DFT results

## IrInO4 (space group Cmmm)
DFT (r2SCAN) results
net magnetic moment: 0.00 μB per atom

## Rh4Pu2Li3 (space group P-3m1)
DFT (r2SCAN) results
volume: 16.0 Å³ per atom

## CdHgTe2 (space group P-4m2), Cu_i center
r2SCAN+rVV10 results
volume that one added Cu atom takes up: 16.6 Å³
change of the cell's net moment with one Cu atom added: 0.00 μB

## ZnAg2SiO4 (space group Pc)
DD-r2SCANH with spin-orbit coupling results
excess of the least direct gap over the band gap by DD-r2SCANH: 0.11 eV

## PtCs (21-30) surface (space group P6_3/mmc)
DFT (r2SCAN) results
work function: 1.94 eV

## Ir2Mg (10-13) surface (space group P6_3/mmc)
DFT (r2SCAN) results
surface energy: 2.05 J/m²

## TiNi6Ge (space group Fm-3m)
DFT (r2SCAN) results
shear modulus: 99 GPa
Young's modulus: 257 GPa

## Bi3OTe3 (space group P6_3/m)
r2SCAN+rVV10 results
elongation of the equilibrium shape: 1
flatness of the equilibrium shape: 1.202
share of the equilibrium shape on its main form of face: 52 %
mean surface energy of the equilibrium shape: 0.34 J/m²
formation energy of a 5 nm particle: -0.304 eV per atom
sphericity of the equilibrium shape: 0.95

## WNb3Se8 (space group Cm)
r2SCAN+D4 results
exfoliation energy: 19.4 meV/Å²
exfoliation energy without the dispersion term: 5.67 meV/Å²

## CdTi2O5 (space group Cmcm)
DFT (r2SCAN) results
elongation of the equilibrium shape: 1.04
flatness of the equilibrium shape: 1.18
share of the equilibrium shape on its main form of face: 30 %
mean surface energy of the equilibrium shape: 0.83 J/m²
formation energy of a 5 nm particle: -2.705 eV per atom
sphericity of the equilibrium shape: 0.92

## Ga2InAs3 (010) surface (space group Cc)
DFT (r2SCAN) results
surface energy: 0.65 J/m²

## Co3Ta (10-11) surface (space group R-3m)
DFT (r2SCAN) results
surface energy: 2.71 J/m²